BiIr₂SbZr₂ (P4̄m2, #115); LDA; hole effective mass mh* harmonically averaged over directions 0.304 mₑ; isotropic shear modulus μ (Hill approximation) 69.54 GPa; VRH-averaged elastic modulus E 182.8 GPa; elastic tensor component C11 258.3 GPa; elastic tensor component C12 114.8 GPa
BeTe₂Zn (P3m1, #156); GLLB-SC; hole effective mass mh* harmonically averaged over directions 0.331 mₑ
LaPbSbO6 (P312); r2SCAN (remark: doubtful); hole effective mass mh* harmonically averaged over directions 3.444 mₑ
BiCa₂Rb₂Sb (P4mm, #99); SCAN (remark: doubtful); hole effective mass mh* harmonically averaged over directions 2.567 mₑ
CdMgSe₃Zn (Cm, #8); PBEsol; hole effective mass mh* harmonically averaged over directions 0.299 mₑ; isotropic shear modulus μ (Hill approximation) 18.38 GPa; VRH-averaged elastic modulus E 49.51 GPa; Poisson's ratio (Hill) 0.347; speed of sound (longitudinal, polycrystalline) 4.052 km s⁻¹
BaSrTe₄Ti (P2₁/m, #11); TASK; hole effective mass mh* harmonically averaged over directions 0.627 mₑ
K₂RbSc₃Te₆ (Cm, #8); r2SCAN (remark: doubtful); hole effective mass mh* harmonically averaged over directions 0.358 mₑ
ordered Hf₀.₅Zr₀.₅SnS₄ (Cm, #8); LDA (remark: doubtful); hole effective mass mh* harmonically averaged over directions 0.895 mₑ
F₄La₄SSe₃ (Fmm2, #42); r2SCAN; hole effective mass mh* harmonically averaged over directions 0.602 mₑ; maximum phonon frequency at Γ (simulation cell) 346.0 1/cm; energy relative to the composition-weighted average of LaSF and LaSeF in their P6̄m2 forms 4.589 meV per atom
NaAgS (P4/nmm); revTPSS; hole effective mass mh* harmonically averaged over directions 0.283 mₑ
Al₅O₃P₃ (Pmm2, #25); SOGGA; hole effective mass mh* harmonically averaged over directions 0.399 mₑ
ordered AlP₀.₄As₀.₆ (C2, #5); SOGGA; hole effective mass mh* harmonically averaged over directions 0.280 mₑ